r2SCAN on r2SCAN+rVV10 geometries run on hydroxylated monoclinic HfO2(-111) surface (2.3 terminal OH/nm², 2.3 bridging OH/nm²), reacted HfCl4 (split into Cl3Hf (on Hf and O) and Cl (on Hf)), surface coverage 0.76 nm⁻² (remark: other products may be lower) finished: shift of the vacuum level by the adsorbate (relative to the adsorbate-free surface) = 0.90 eV
r2SCAN+rVV10 run on antipolar Pbca phase of Hf0.5Zr0.5O2 with 6.25% Si substitution on the cation sublattice, on a (001) polar-phase template at +1% epitaxial strain, in its own energetically favored orientation, one Hf15Zr15Si2O64 quasirandom configuration finished: volume per cation site = 33.51 Å³, mean in-plane stress (positive if tensile) = 5.3 GPa
HSE06 (partly with r2SCAN force constants) + T-matrix and Boltzmann transport run on tetragonal rutile tin(IV) oxide, H substitutional on O, charge +1, defect conc. 1E20 cm-3, w/o free-carrier scattering (remark: the same calculation in r2SCAN missed its lab check on dopants that give free carriers) finished: mean phonon-defect scattering rate from the mass change alone (1.5 THz) = 0.010 ns⁻¹, mean phonon-defect scattering rate from the mass change alone (2 THz) = 0.030 ns⁻¹, mean phonon-defect scattering rate from the mass change alone (3 THz) = 0.11 ns⁻¹, mean phonon-defect scattering rate from the mass change alone (4 THz) = 0.38 ns⁻¹, mean phonon-defect scattering rate from the mass change alone (6 THz) = 3.9 ns⁻¹, mean phonon-defect scattering rate from the mass change alone (8 THz) = 12 ns⁻¹
HSE06 on r2SCAN geometries run on amorphous phase of In-Ga-Zn-O with 1:3:6 cation stoichiometry, O atom (bonded to 1 In, 1 Ga and 2 Zn; 3.53 Å from the defect) at interstitial H (charge -1; as H on metal; nearest metals Zn at 1.6 Å, Zn at 1.7 Å, Ga at 2.3 Å, Zn at 2.8 Å and In at 3.1 Å) (remark: such values missed their lab check; a learned potential made the glass; usually not the lowest form at this charge; the sign means little, as η is near 1) finished: quadrupole coupling C_Q of ¹⁷O = 2.91 MHz
r2SCAN+rVV10 run on amorphous Si3N4 with 4.3 NH2 and 4.3 NH per nm², (ethylcyclopentadienyl)(pyrrolyl)ruthenium adsorbed on a full inhibitor layer of acetylacetone (enol) (bound by Hacac + NH2* → C5H7O2* + NH3; 3.4 per nm²), less one molecule per cell,, 1.16 nm² cell (remark: one patch of a glass that a learned potential made; the slab has a lower form) finished: shortest distance from the molecule's H to an inhibitor's H = 2.20 Å, height of the precursor's Ru above the undisturbed layer's top heavy atom = 0.9 Å, net Bader charge of the adsorbed molecule = 0.01 e
ωB97X-D3(BJ) run on gas-phase silylation Mo((CH3)3CN)2(N(CH3)2)2 + Si2H6 → Mo((CH3)3CN)2(N(CH3)2)(SiH3) + SiH3N(CH3)2 finished: reaction entropy at 298 K and 1 bar = 16.7 J/(mol K), zero-point contribution to the reaction enthalpy = 5.5 kJ/mol
r2SCAN+rVV10 run on Ca-substituted m-phase ZrO2 (P21/c) with a Ca cation fraction of 3.12% and a compensating O-vacancy fraction of 1.56%, on a (001) polar-phase template at +3% epitaxial strain, in its own energetically favored orientation, one Zr31CaO63 quasirandom configuration finished: density = 5.620 g/cm³, effective polar phonon frequency = 338 cm-1
r2SCAN+rVV10 run on rs-MgO (16-f.u. supercell, 1 Mg replaced with Be), Cm phase under -2% (001) epitaxial strain (remark: not checked against measurements) finished: mean bond length of Mg = 2.066 Å, shortest bond of Mg = 2.004 Å, effective coordination number of Mg = 5.9, largest displacement of Mg from its ideal site = 0.08 Å, mean bond length of Be = 1.696 Å, shortest bond of Be = 1.691 Å
RPBE run on GaN (gallium mononitride) [#186], ordered alloy with Sc on 1 of 2 Ga sites, WZ, GaScN2 cell, P3m1, net charge 0, full Sc (0001) planes, pure shear on the (10-10)[-12-10] slip system, other σij relaxed finished: true shear stress (at 21% shear strain) = 8.16 GPa, true shear stress (at 22.8% shear strain) = 8.04 GPa, true shear stress (at 24.5% shear strain) = 7.74 GPa
PBEsol ΔSCF on r2SCAN+rVV10 geometries run on gaseous isopropoxodimethylaluminium (AlMe2(OiPr)), Al atom (bonded to O and 2 C), molecule in isolation (remark: its lab check passed, but lacked some of these elements) finished: core-level Al 2p3/2 binding-energy shift (relative to Al bonded to 3 Cl in gaseous AlCl3) = -3.03 eV
LAK run on La3Sn4 [Cmcm], r2SCAN structure, axes a < b < c finished: product ρλ of resistivity and mean free path (constant mean free path, along a) = 34.3 ×10⁻¹⁶ Ω m², product ρλ of resistivity and mean free path (constant mean free path, along b) = 55.6 ×10⁻¹⁶ Ω m², product ρλ of resistivity and mean free path (constant mean free path, along c) = 30.6 ×10⁻¹⁶ Ω m², product ρλ of resistivity and mean free path (constant mean free path, from the conductivity's mean over directions) = 37.6 ×10⁻¹⁶ Ω m²
ωB97X-D3(BJ) run on gaseous Al(SH)⁺, doublet, cation of: (sulfanyl)aluminium finished: zero-point energy = 0.237 eV
r2SCAN with semicore states run on amorphous InGaZnO4, O atom (bonded to 1 In, 1 Ga and 2 Zn at 1.98 to 2.28 Å), undefected host, quenched structure no. 2 (remark: such values missed their lab check; a learned potential made the glass) finished: quadrupole coupling C_Q of ¹⁷O = -2.79 MHz
harmonic transition-state theory on rev-vdW-DF2 run on *PH2 → *PH + *H on the Ni/Si-terminated NiSi(111) facet (remark: this method missed its lab check on barriers; the surface itself rearranges) finished: log10 of the forward rate constant in s⁻¹ (200 °C) = 10.4, log10 of the forward rate constant in s⁻¹ (300 °C) = 10.8, log10 of the forward rate constant in s⁻¹ (400 °C) = 11.0, log10 of the backward rate constant in s⁻¹ (300 °C, per site at unit coverages) = 6.1
r2SCAN-D4//ωB97X-D3(BJ) run on gas-phase dissociative ionization e⁻ + Ru(PhEt)(chd) → Ru(PhEt) + chd⁺ + 2 e⁻, PhEt: ethylbenzene, chd: 1,3-cyclohexadiene (remark: not checked against measurements; the double hybrid and the other functionals disagree) finished: thermochemical threshold energy at 0 K = 11.47 eV
DLPNO-CCSD(T)/CBS//B3LYP-D4 plus ωB97M-V/SMD solvation run on aqueous cleavage of the Si-H bond of SiH(SiH3)2-H (a cluster model of silicon) by HO2⁻ (keeping its O-O bond), extra explicit waters: 3, etchant: 1 M, mechanism: associative (remark: this method missed its lab check) finished: Gibbs energy of the reactant complex relative to the separated reactants (25 °C) = 27.3 kJ/mol, Gibbs energy of the first transition state relative to the separated reactants (Si-O forms, 25 °C) = 35.3 kJ/mol, Gibbs energy of the intermediate relative to the separated reactants (adduct, 25 °C) = 26.1 kJ/mol, Gibbs energy of the second transition state relative to the separated reactants (Si-H breaks and H transfer, 25 °C) = 80.7 kJ/mol, Gibbs energy of the product complex relative to the separated reactants (25 °C) = -34.2 kJ/mol